Simulation summary

Compound & Symmetry & System & Functional & Remark & Result \\
\hline
CH$_2$CNHC on Co(0001) & - & - & rev-vdW-DF2 & - & d$_{min}$(C–Co), adsorbate C to surface Co 1.84 angstrom; d$_{min}$(N–Co), adsorbate N to surface Co 2.09 angstrom; maximum C-N bond length within the adsorbate 1.43 angstrom; nitrogen–hydrogen bond length in the adsorbate 1.03 angstrom; internal C-C bond length of the adsorbate 1.42 angstrom; maximum C-H bond length within the adsorbate 1.10 angstrom \\
amorphous phase of GeS$_2$ & - & reaction Ge-S + HF → Ge-F + H-S of one molecule with one Ge-S bond, pre-reaction complex at one 2.25 Å bond chosen for a low-energy transition state, attacked Ge bonded to 4 S, leaving S bonded to 2 Ge, Ge–S–Ge angle 104° & r2SCAN+rVV10 & a learned potential made the glass; other bonds change too & distance between the attacked Ge and the leaving S 2.44 angstrom; distance between the attacked Ge and the F of the molecule 3.16 angstrom; separation between the incoming molecule's F and the transferred H 0.95 angstrom; distance between the leaving-group sulfur and the transferring hydrogen 3.41 angstrom \\
gaseous WF6(NH3) & - & - & PBE0-D3(BJ) & - & total dipole moment 5.44 D; highest occupied molecular orbital eigenvalue, ε$_{HOMO}$ -10.84 eV; calculated ε$_{LUMO}$ − ε$_{HOMO}$ 7.40 eV; ZPVE 144.8 kJ mol⁻¹; absolute entropy at 298 K (standard state) 411 J/(mol K); calculated harmonic wavenumber of the strongest IR absorption band 670 cm^-1 \\
baddeleyite-type HfO$_2$ & - & O-site Br, O site with Hf coordination number 3 and average bond distance 2.08 Å, supercell moment 0 μB for charge +3, 1 μB for charge +2 & DD-r2SCAN & it has rearranged away from the named sites; a lower electronic state was found; one charge is never the lowest (negative U); the host also self-traps holes; such values missed their lab check & E$_{abs}$ for hole photoemission to the valence band from q = +3 (vertical) 4.54 eV \\
Si & #227 & under [111] uniaxial compressive stress & DFT (r2SCAN) & on a k-mesh that may miss the band edges & calculated band gap at 20% compressive strain 0.00 eV; calculated band gap at 21% compressive strain 0.00 eV; calculated band gap at 22% compressive strain 0.00 eV \\
perovskite SrTiO$_3$ supercell of 8 formula units with 1 Ti replaced by Zn and another 2 by Nb & - & most stable configuration found, fully relaxed, P1 symmetry, pseudocubic a ≤ b ≤ c & r2SCAN+rVV10 & this method missed its lab check; functionals give different space groups; the cell is polar, so this may be a frozen ferroelectric's response; omits the quantum motion that keeps real SrTiO3 non-polar & soft-mode frequency ω$_s$ in the a direction 39 cm^-1; soft-mode wavenumber along b 39 cm^-1; polar soft-mode frequency ω$_{SM}$ along c 97 cm^-1; ratio of the soft-mode dielectric strength to the ionic permittivity along a 0.10; soft-mode fraction of the ionic dielectric constant along b 0.11; proportion of the ionic dielectric response along c arising from the soft phonon 0.11 \\
bare Ru(0001) & - & band of the antisymmetric Ru-O stretch of O bonded to three Ru (2 modes per cell) at the reacting site after the step MoO2Cl2 → MoOCl2* + O*, 1.0 nm² cell & DFT-PBEsol & not checked against measurements; the product may have lower forms & IR band intensity per simulation cell (electric field along the surface normal) 0.0 km/mol \\
gas-phase protolysis TiCpCl3 + HCOOH → Ti(HCOO)CpCl2 + HCl & - & - & CCSD(T)//ωB97X-D3(BJ) & the same calculation in ωB97M-V missed its lab check on transition metals' reaction enthalpies & ΔH of reaction at 298 K 14.7 kJ mol⁻¹ \\
reactant complex for gas-phase abstraction from WO$_2$Cl$_2$ by atomic hydrogen to give WO$_2$Cl and HCl & - & 2S+1 = 2 & ωB97X-D3(BJ) & - & d(W–Cl) for the bond broken by the reaction 2.25 angstrom; tungsten-chlorine bond order from Mayer analysis for the bond that the reaction breaks 1.09; H-Cl bond distance (bond that forms during the reaction) 3.55 angstrom; H-Cl MBO (bond formed on reaction) 0.00 \\
rutile-phase TiO$_2$ in which, per 8 formula units, W occupies 2 of the Ti sites and 1 Ti site is left empty & - & lowest-energy configuration found, relaxed to zero stress, space group C2/m & r2SCAN+rVV10 & not checked against measurements; its symmetry isn't settled & average bond length d$_{av}$ of Ti 1.938 angstrom; minimum Ti bond distance d$_{min}$ 1.768 angstrom; ECN of Ti 5.5; maximum atomic displacement of Ti relative to its ideal position 0.18 angstrom; average bond length d$_{av}$ of W 1.883 angstrom; minimum W bond distance d$_{min}$ 1.794 angstrom \\
V_O near the interfaces of a Hf$_{0.5}$Zr$_{0.5}$O$_2$/SiO$_2$ bilayer on Si(001) & - & 0.1 Å into the amorphous Hf0.5Zr0.5O2 from interface 2, the first interface of SiO2 with Hf0.5Zr0.5O2, total charge +1, reaction: H in the O vacancy → the vacancy + H on a nearby anion & r2SCAN + harmonic transition-state theory & one path at one site in one model; the products have a lower arrangement; only H's modes are counted, with one too many at the saddle; no tunnelling; not checked against measurements & k$_H$/k$_D$ for the reverse reaction at 125 °C 2.3; k$_H$/k$_D$ for the reverse reaction at 400 °C 1.6 \\
diamond-cubic Ge & - & Mn on a lattice site, net spin moment: 4 μB for charge -1, 5 μB for charge -2 & HSE06 + one-dimensional multiphonon theory & other routes probably dominate; such values missed their lab check badly, and real capture can be far faster & electron capture cross-section σ$_n$ at 300 K via direct multiphonon emission, defect charge q = -1 before capture 1e-23 cm²; electron capture cross-section σ$_n$ at 450 K via direct multiphonon emission, defect charge q = -1 before capture 5.3e-22 cm²; electron capture coefficient C$_n$ at 300 K by direct multiphonon capture, initial charge state -1 2.6e-16 cm³/s; activation energy of the electron capture cross-section near 300 K, charge state -1 0.28 eV \\
polar orthorhombic (Pca21) Hf0.5Zr0.5O2 with Gd on 12.5% of the cation sites and compensating vacancies on 3.12% of the O sites & - & stress-free, one quasi-random Hf14Zr14Gd4O62 cell & DFT-PBEsol & - & mean strain-clamped static permittivity, electronic plus ionic 25.8; static relative permittivity ε$_r$ along the long axis a at constant strain 22.0; clamped static relative permittivity along b 26.2; static dielectric constant along the polar c axis at fixed strain 29.3 \\
amorphous InGaZnO4 of low density (4.75 g/cm³) & - & In atom (neighbours O at 2.08, 2.13 and 2.15 Å; H at 2.19 Å; nearest metal Zn at 3.00 Å; 1.81 Å from the defect) with the most spin in its sphere at an O vacancy holding one H (charge 0; as H on metal; the missing O was bonded to 1 In, 1 Ga and 1 Zn; nearest metals In at 1.8 Å, Zn at 2.0 Å, Ga at 2.3 Å, In at 3.7 Å and Zn at 4.1 Å) & HSE06 on r2SCAN geometries & not checked against measurements; a learned potential made the glass; this method's Ga and In couplings were 30 to 70% too small in two measured radicals; the isotropic part lacks core polarization; this form is never the stable one in HSE06 & isotropic part of the ¹¹⁵In hyperfine tensor 4700 MHz; principal value of A(¹¹⁵In) with the smallest magnitude 4619 MHz; ¹¹⁵In HFCC (intermediate-magnitude principal component) 4632 MHz; ¹¹⁵In hyperfine interaction along the principal axis of strongest coupling 4847 MHz \\
gaseous 1-dimethylamino-2-methyl-2-propanol (Hdmamp) & - & O atom (bonded to H and C), isolated gas-phase molecule & r2SCAN ΔSCF on r2SCAN+rVV10 geometries & - & O 1s ionization potential (IP, relative to vacuum, aligned to one experimental line) 537.72 eV; O 1s BE shift from O with 2 bonded H neighbors in H$_2$O vapor -2.18 eV; initial-state part of BE(O 1s) − BE(1s of O bonded to 2 H in H$_2$O gas) -0.63 eV; final-state contribution to the O 1s core-level shift relative to O bonded to 2 H in gas-phase H$_2$O -1.55 eV \\
amorphous mixed oxide of indium, gallium and zinc in the atomic proportions 1:2:1 & - & 14 O atoms (those within 4 Å of the defect) at an O vacancy (charge 0; the missing O was bonded to 1 In, 1 Ga and 1 Zn; nearest metals Ga at 1.6 Å, Zn at 1.8 Å, In at 2.0 Å, Zn at 3.4 Å and Ga at 3.5 Å) & DFT (r2SCAN) & not checked against measurements; a learned potential made the glass & mean initial-state chemical shift in O 1s binding energy with respect to the same sites in the defect-free host 0.01 eV \\